compound, space group, system, functional, result
NiCu2, P-3m1, -, r2SCAN, density of states within about 0.2 eV of the Fermi level 0.574 states/eV per atom; mean Fermi velocity 4.962 10⁵ m/s
MgLa4Ag2Zn, R-3m, "ε_[0001] = +0.5%, uniaxial", PBEsol, "density of states within about 0.2 eV of the Fermi level 1.125 states/eV per atom; energy relative to the unstrained cell 0.146 meV/atom; uniaxial stress, positive in tension 0.355 GPa"
CoSc2O, R-3m, "under uniaxial strain of -3% in the [0001] direction, other dimensions fixed", r2SCAN+rVV10, "density of states within about 0.2 eV of the Fermi level 0.638 states/eV per atom; mean Fermi velocity 3.318 10⁵ m/s; energy relative to the unstrained cell 10.11 meV/atom; uniaxial stress, positive in tension -8.341 GPa"
Ta2IrAl5, C2/m, "ε_[010] = +3.6%, uniaxial", r2SCAN, "density of states within about 0.2 eV of the Fermi level 0.506 states/eV per atom; energy relative to the unstrained cell 13.24 meV/atom; uniaxial stress, positive in tension 7.212 GPa"
CoNi2Sn3, P-3m1, -, vdW-DF-cx+SOC, density of states within about 0.2 eV of the Fermi level 0.502 states/eV per atom
Al (aluminum), -, "[001], [110] shear strain component = +2.25%", HSE06, density of states within about 0.2 eV of the Fermi level 0.345 states/eV per atom; mean Fermi velocity 15.98 10⁵ m/s
Fe2Co2Sn, R-3m, -, PBEsol+SOC, "density of states within about 0.2 eV of the Fermi level 0.789 states/eV per atom; largest spin moment on one atom 2.556 μB; largest orbital moment on one atom, in size 0.062 μB"
CrP2Se6, R3, +3% biaxial strain in the (0001) plane, GAM, density of states within about 0.2 eV of the Fermi level 0.548 states/eV per atom; spin polarisation near the Fermi level 88.92 %; largest spin moment on one atom 3.084 μB